Computed values

Crystal & Space group & Case & Theory & Result \\
\hline
Ti2TaAlC2 & P-3m1 & - & r2SCAN meta-GGA & D(E) averaged from about 0.4 eV below to about 0.4 eV above E$_F$ 0.319 states/eV per atom \\
Ba6NiCu & P-31c & Co substituting for Ni, 1 in 4 & r2SCAN meta-GGA & D(E) averaged from about 0.4 eV below to about 0.4 eV above E$_F$ 0.936 states/eV per atom \\
Fe13Co2Pt & P4/mmm & - & DFT (PBEsol) & D(E) averaged from about 0.4 eV below to about 0.4 eV above E$_F$ 0.787 states/eV per atom; DOS spin polarization near E$_F$ -0.44 %; polycrystalline shear modulus in the Voigt-Reuss-Hill approximation 94.95 GPa; VRH-averaged elastic modulus E 246.5 GPa; C$_{11}$ 280.4 GPa; C$_{12}$ 164.1 GPa \\
Ag$_6$Cu & I4/mmm, tetragonal & neutral Cu$_{\mathrm{Ag}}$ (site 2 of 3), periodic cell with 35 atoms & DFT (PBEsol) & D(E) averaged from about 0.4 eV below to about 0.4 eV above E$_F$ 0.269 states/eV per atom \\
Hf2ZrSeTe5 & P3m1 & - & rVV10 & D(E) averaged from about 0.4 eV below to about 0.4 eV above E$_F$ 0.292 states/eV per atom \\
rhombohedral CoLaO$_3$ & - & neutral Li$_{\mathrm{i}}$, periodic cell with 40 atoms & DFT (PBEsol) & D(E) averaged from about 0.4 eV below to about 0.4 eV above E$_F$ 0.569 states/eV per atom; DOS spin polarization near E$_F$ -1.19 %; total magnetization of the cell 1.034 Bohr magnetons; largest on-site spin moment 0.245 Bohr magnetons \\
In$_8$N$_3$Sb$_5$ & Cm, monoclinic & neutral V$_{\mathrm{In}}$ (site 1 of 8), periodic cell with 48 atoms & SOGGA & D(E) averaged from about 0.4 eV below to about 0.4 eV above E$_F$ 0.284 states/eV per atom \\
CN$_4$NbW$_4$ & P3m1, trigonal & B$_{\mathrm{N}}$ (site 2 of 4), site fraction 1/16 & r2SCAN meta-GGA & D(E) averaged from about 0.4 eV below to about 0.4 eV above E$_F$ 0.358 states/eV per atom \\
Ag$_5$Sn & R32, rhombohedral & Pb$_{\mathrm{Sn}}$, 12.5% Pb-doped & DFT (PBEsol) & D(E) averaged from about 0.4 eV below to about 0.4 eV above E$_F$ 0.262 states/eV per atom \\
AsLa$_4$S$_2$Sn & P2/m, monoclinic & P$_{\mathrm{As}}$, site fraction 1/4 & r2SCAN meta-GGA & D(E) averaged from about 0.4 eV below to about 0.4 eV above E$_F$ 0.328 states/eV per atom \\
C15 Co$_2$Ti & Fd$\bar{3}$m, cubic & - & AM05 & D(E) averaged from about 0.4 eV below to about 0.4 eV above E$_F$ 1.394 states/eV per atom \\
YMn2Ge2 & I4/mmm & neutral Y-on-Mn antisite, 25-atom simulation cell & DFT (PBEsol) & D(E) averaged from about 0.4 eV below to about 0.4 eV above E$_F$ 0.626 states/eV per atom; DOS spin polarization near E$_F$ -11.00 %; total magnetization of the cell 17.56 Bohr magnetons; largest on-site spin moment 2.186 Bohr magnetons \\
filled skutterudite Ge$_{12}$Pt$_4$Sr & - & - & HSE06 hybrid DFT & D(E) averaged from about 0.4 eV below to about 0.4 eV above E$_F$ 0.413 states/eV per atom \\
In5N3P2 & Cm & Pb substituting for In (site 3 of 5), 1 in 15 & HSE06 hybrid DFT & D(E) averaged from about 0.4 eV below to about 0.4 eV above E$_F$ 0.084 states/eV per atom \\
NbSSe$_3$W & Pmn2$_1$, orthorhombic & Te$_{\mathrm{S}}$, site fraction 1/4 & HSE06+D3(BJ) & D(E) averaged from about 0.4 eV below to about 0.4 eV above E$_F$ 0.270 states/eV per atom \\
GeIrMg & P$\bar{6}$2m, hexagonal & In$_{\mathrm{Ge}}$ (next to 3 Ir and 6 Mg), site fraction 1/9 & DFT (PBEsol) & D(E) averaged from about 0.4 eV below to about 0.4 eV above E$_F$ 0.334 states/eV per atom \\
Au$_2$FePd$_5$ & I4/mmm, tetragonal & Mn$_{\mathrm{Fe}}$, site fraction 1/4 & HSE06 hybrid DFT & D(E) averaged from about 0.4 eV below to about 0.4 eV above E$_F$ 0.441 states/eV per atom; largest on-site spin moment 4.590 Bohr magnetons \\
HfP$_4$Zr$_3$ & Pm$\bar{3}$m, cubic & neutral P$_{\mathrm{Hf}}$, periodic cell with 32 atoms & HSE06 hybrid DFT & D(E) averaged from about 0.4 eV below to about 0.4 eV above E$_F$ 0.371 states/eV per atom \\
Ca$_3$MgN & Pm$\bar{3}$m, cubic & - & HSE06 hybrid DFT & D(E) averaged from about 0.4 eV below to about 0.4 eV above E$_F$ 0.500 states/eV per atom \\
SnTi$_3$ & Pm$\bar{3}$m, cubic & Na$_{\mathrm{Sn}}$, site fraction 1/8 & HSE06 hybrid DFT & D(E) averaged from about 0.4 eV below to about 0.4 eV above E$_F$ 0.862 states/eV per atom \\
PaP2 & P4/nmm & neutral P vacancy (5-fold site), 24-atom cell & DFT (PBEsol) & D(E) averaged from about 0.4 eV below to about 0.4 eV above E$_F$ 0.966 states/eV per atom \\
CuFePd$_2$ & P4/mmm, tetragonal & neutral O$_{\mathrm{i}}$, periodic cell with 32 atoms & HSE06 hybrid DFT & D(E) averaged from about 0.4 eV below to about 0.4 eV above E$_F$ 0.332 states/eV per atom; DOS spin polarization near E$_F$ -39.69 %; total magnetization of the cell 31.06 Bohr magnetons; largest on-site spin moment 3.516 Bohr magnetons \\
AlCo$_2$Ir$_2$MgTi$_2$ & P$\bar{4}$m2, tetragonal & - & GAM & D(E) averaged from about 0.4 eV below to about 0.4 eV above E$_F$ 0.419 states/eV per atom; DOS spin polarization near E$_F$ 48.49 %; largest on-site spin moment 0.835 Bohr magnetons \\
TaMnPd6 & P4/mmm & Hf substituting for Ta, 1 in 4 & r2SCAN meta-GGA & D(E) averaged from about 0.4 eV below to about 0.4 eV above E$_F$ 0.498 states/eV per atom; DOS spin polarization near E$_F$ 7.25 %; total magnetization of the cell 18.15 Bohr magnetons; largest on-site spin moment 4.348 Bohr magnetons \\
Ge$_2$NaPd$_3$ & Imma, orthorhombic & - & vdW-DF3-opt2 & D(E) averaged from about 0.4 eV below to about 0.4 eV above E$_F$ 0.268 states/eV per atom \\
Al & I4/mmm & Ru substituting for Al, 6.25% Ru & TM & D(E) averaged from about 0.4 eV below to about 0.4 eV above E$_F$ 0.443 states/eV per atom \\
AuCo$_2$Se$_4$ & I4$_1$/amd, tetragonal & neutral V$_{\mathrm{Au}}$, periodic cell with 28 atoms & HSE06 hybrid DFT & D(E) averaged from about 0.4 eV below to about 0.4 eV above E$_F$ 0.328 states/eV per atom \\
WCoRh & Imm2 & - & HSE12s & D(E) averaged from about 0.4 eV below to about 0.4 eV above E$_F$ 0.436 states/eV per atom; DOS spin polarization near E$_F$ -11.73 %; largest on-site spin moment 2.074 Bohr magnetons \\
Fe$_3$Mn$_3$Ni$_2$Pt$_2$ & P4mm, tetragonal & Al$_{\mathrm{Fe}}$ (next to 8 Fe and 4 Mn), 8.33% Al-doped & DFT (PBEsol) & D(E) averaged from about 0.4 eV below to about 0.4 eV above E$_F$ 0.954 states/eV per atom; DOS spin polarization near E$_F$ -8.81 %; total magnetization of the cell 71.67 Bohr magnetons; largest on-site spin moment 3.504 Bohr magnetons \\
AuIn$_4$PdSr$_2$ & Amm2, orthorhombic & - & DFT (PBEsol) & D(E) averaged from about 0.4 eV below to about 0.4 eV above E$_F$ 0.409 states/eV per atom \\
AuCsSe$_3$U & Cmcm, orthorhombic & - & DFT-LDA & D(E) averaged from about 0.4 eV below to about 0.4 eV above E$_F$ 1.101 states/eV per atom; DOS spin polarization near E$_F$ 98.43 %; largest on-site spin moment 1.902 Bohr magnetons \\
C$_3$Ti$_2$Zr & I4/mmm, tetragonal & N$_{\mathrm{C}}$ (next to 2 Ti and 4 Zr), site fraction 1/15 & DFT-LDA & D(E) averaged from about 0.4 eV below to about 0.4 eV above E$_F$ 0.183 states/eV per atom \\